Computed values

1. orthorhombic InKMgS3 [Cmcm]: Meep, on r2SCAN with the gap of HSE06 wire grid polarizer contrast ratio at 193 nm 38.5 dB, 193 nm transmittance as a wire-grid polarizer 20 %
2. Pt2OS [P-4m2]: Meep, on r2SCAN with the gap of HSE06 wire grid polarizer contrast ratio at 193 nm 27.1 dB, 193 nm transmittance as a wire-grid polarizer 28 %
3. rhombohedral Hf3O30Pb10Sn7 [R3]: Meep, on r2SCAN+rVV10 with the gap of HSE06 wire grid polarizer contrast ratio at 193 nm 55.0 dB, 193 nm transmittance as a wire-grid polarizer 28 %
4. monoclinic Ba2Fe4OS5 [P2_1], gap: HSE06, wavelength: 193, period: 100, width: 30, height: 135: Meep, on r2SCAN with the gap of HSE06 wire grid polarizer contrast ratio at 193 nm 44.5 dB, 193 nm transmittance as a wire-grid polarizer 32 %